First-principles data

Compound & Case & Functional & Remark & Result \\
\hline
Pca2_1 HfO$_{2}$ (100) slab in vacuum (8 cation layers) & polar axis along c, 2 H$_{2}$O adsorbed on each surface per 25 Å² cell & r²SCAN on r²SCAN+rVV10 geometries & the same calculation in r2SCAN+rVV10 missed its lab check & surface energy per unit area (mean of both faces, relative to the crystal and free H2O at 0 K) -0.10 J/m²; E$_{ads}$ per H$_{2}$O on the clean slab (negative if exothermic) -1.427 eV \\
NiSi$_{2}$(223) surface & unreconstructed fluorite lattice, miscut from (111), terraces capped by a whole Si-Ni-Si triple layer, third most favourable edge in PBEsol with chemical potentials halfway between their limits, 4-coordinate Ni as the most undercoordinated atom, 1 Si atom missing per repeat compared with the bulk and terraces & r²SCAN+rVV10 on rescaled PBEsol geometries & not checked against measurements & surface energy per unit area (chemical potentials midway between the pure elements' limits) 1.61 J/m² \\
M-phase (P21/c) ZrO$_{2}$ (111) film with 8 layers of metal ions and vacuum on both sides & after in-plane lattice relaxation, areas referred to the as-cut slab, bare surfaces & r²SCAN+rVV10 & not checked against measurements & surface energy per unit area (mean of both faces) 1.53 J/m²; ΔE vs. bulk monoclinic (P21/c) 294.9 meV per cation; absolute value of the vacuum-level discontinuity across the film 0.00 eV \\
free-standing rock-salt (Fm-3m) MgO(210) slab with 14 cation layers & nothing adsorbed on either face & LDA on r²SCAN+rVV10 geometries & not checked against measurements & surface energy per unit area (mean of both faces) 1.94 J/m²; energy relative to the bulk rock salt (Fm-3m) phase 339.0 meV per cation; absolute value of the vacuum-level discontinuity across the film 0.00 eV \\